Calculated properties

[r2SCAN] Ir₂PdZn₈ in Immm: main component V_zz of the EFG tensor at Ir = 15.5 ×10²¹ V/m², asymmetry parameter of the electric field gradient at Ir = 0.65, magnitude of C_Q(Ir) = 307 MHz, frequency of the uppermost Ir NQR line = 164 MHz
[r²SCAN + SOC] CrFe14Zn in Cmmm: μ_orb of Cr (spins ∥ b) = -0.019 Bohr magnetons
[r²SCAN+U] Ni₂InO₄ in Fd-3m: spectral position of the reflectivity minimum = 600 nm, reflectance at the dip = 5 %
[r2SCAN] Sm₅Si₃C in P6₃/mcm: enthalpy of formation = -0.63 eV/atom
[r2SCAN] TaN on O-terminated diamond(111): interfacial energy = -6.09 J/m2
[r²SCAN+rVV10 with HSE06 band edges] rhombohedral GeSb₂Te₄(0001)/cubic AlP(110) heterojunction (remark: this method missed its lab check): conduction-band offset (GeSb₂Te₄ minus AlP) = -1.12 eV
[r²SCAN + SOC] MnPd₃Zn₁₂ in P4/mmm: MAE/V = 0.062 MJ/m³, magneto-crystalline anisotropy energy E_MCA = 0.086 meV per magnetic atom
[r2SCAN] NiIr in Pnma: main component V_zz of the EFG tensor at Ir = 2.69 ×10²¹ V/m², asymmetry parameter of the electric field gradient at Ir = 0.61